Σ33 (554)[1-10] symmetric tilt grain boundary in bcc Nb / PBEsol + Landauer transport (remark: the same calculation in r2SCAN missed its lab check) / specific resistance: 0.516 fΩ m² / mean electron reflection probability: 49.4 % / Landauer conductance per area: 0.9577 ×10¹⁵ S/m²
the (33-61) twin boundary in WC-type WC / LAK + Landauer transport (remark: the same calculation in r2SCAN missed its lab check on pure metals' clean boundaries) / specific resistance: 11.0 fΩ m² / mean electron reflection probability: 69.1 % / Landauer conductance per area: 0.06305 ×10¹⁵ S/m²
hcp ruthenium(0001) / Os2Al3-structured Ru2Al3(110), listed from the bottom up, matched at 15:3 surface cells, strained by up to 1.8%, each crystal's close-packed rows turned from the last one's by 25° / PBEsol + Landauer transport (remark: the same calculation in r2SCAN missed its lab check on sharp joins of pure metals; an idealized interface) / specific resistance: 1.85 fΩ m² / mean electron reflection probability (incident from the lower Ru): 81.0 % / mean electron reflection probability (incident from the upper Ru2Al3): 38.3 % / Landauer conductance per area: 0.3218 ×10¹⁵ S/m²
Σ57 (871)[-111] symmetric tilt grain boundary in bcc W / r2SCAN + Landauer transport (remark: this method missed its lab check) / specific resistance: 1.04 fΩ m² / mean electron reflection probability: 45.6 % / Landauer conductance per area: 0.4404 ×10¹⁵ S/m²
C11b MoSi2(110) / about 10 Å of melt-quenched TiN / C11b MoSi2(110) junction, mean of 3 small samples, listed from the bottom up, close-packed rows parallel / r2SCAN + Landauer transport (remark: this method missed its lab check on sharp joins of pure metals; a learned potential made the glass; sensitive to the cell, as the crystal has few channels) / specific resistance: 20.4 fΩ m²
W2N (fcc metal with ordered N in half of its octahedral holes)(001) / fcc Rh(111) junction, listed from the bottom up, matched at 5:15 surface cells, strained by up to 1.5%, each crystal's close-packed rows turned from the last one's by 4° / r2SCAN + Landauer transport (remark: this method missed its lab check on sharp joins of pure metals; an idealized interface; may not be converged; it has moments that may be an artifact) / specific resistance: 2.20 fΩ m² / mean electron reflection probability (incident from the lower W2N): 55.4 % / mean electron reflection probability (incident from the upper Rh): 85.7 % / Landauer conductance per area: 0.3201 ×10¹⁵ S/m²
Σ59 (7-13)[11-2] symmetric tilt grain boundary in fcc Ir / r2SCAN + Landauer transport (remark: this method missed its lab check) / specific resistance: 0.624 fΩ m² / mean electron reflection probability: 56.0 % / Landauer conductance per area: 0.8979 ×10¹⁵ S/m²
hcp Ru(10-10) on both sides of 15.6 O atoms per nm², listed from the bottom up, close-packed rows parallel / LAK + Landauer transport (remark: the same calculation in r2SCAN missed its lab check on sharp joins of pure metals; an idealized interface) / specific resistance: 1.55 fΩ m² / mean electron reflection probability: 68.7 % / Landauer conductance per area: 0.4433 ×10¹⁵ S/m²
Σ49 (9-14)[11-2] symmetric tilt grain boundary in bcc Ta / r2SCAN + Landauer transport (remark: this method missed its lab check; may include another fault beside the boundary; may depend on the cell's size) / specific resistance: 1.56 fΩ m² / mean electron reflection probability: 73.2 % / Landauer conductance per area: 0.4680 ×10¹⁵ S/m²
the Σ87 (11 -7 2)[11-2] symmetric tilt grain boundary in bcc Mo / LAK + Landauer transport (remark: the same calculation in r2SCAN missed its lab check) / specific resistance: 0.872 fΩ m² / mean electron reflection probability: 50.1 % / Landauer conductance per area: 0.5744 ×10¹⁵ S/m²
the bcc Mo(001) / fcc Ir(001) junction, listed from the bottom up, matched at 10:13 surface cells, strained by up to 0.8%, each crystal's close-packed rows turned from the last one's by 15° / PBEsol with spin–orbit coupling + Landauer transport (remark: the same calculation in r2SCAN missed its lab check; an idealized interface) / specific resistance: 1.35 fΩ m² / mean electron reflection probability (incident from the lower Mo): 60.5 % / mean electron reflection probability (incident from the upper Ir): 73.7 % / Landauer conductance per area: 0.4976 ×10¹⁵ S/m²
asymmetric 40.5° grain boundary (5 -14 3)/(-5 -13 6) (Σ23) in fcc Cu / PBEsol + Landauer transport (remark: the same calculation in r2SCAN missed its lab check) / specific resistance: 0.196 fΩ m² / mean electron reflection probability (incident from the (5 -14 3) grain): 18.4 % / mean electron reflection probability (incident from the (-5 -13 6) grain): 18.1 % / Landauer conductance per area: 0.9296 ×10¹⁵ S/m²